Computed values

Crystal & Symmetry & Functional & Unscreened plasma frequency [eV] & r.m.s. Fermi speed [×10⁵ m/s] & Figure of merit ρ$_{0λ}$ [×10⁻¹⁶ Ω m²] & Lowest plasma frequency ω$_{p}$ [eV] & Maximum plasma energy ħω_p [eV] & Resistivity scaling figure of merit ρλ for the best axis [×10⁻¹⁶ Ω m²] \\
\hline
SrLa$_{4}$Bi$_{5}$ & Immm & r2SCAN+rVV10 & 2.17 & 3.71 & 42.7 & 1.81 & 2.33 & 36.5 \\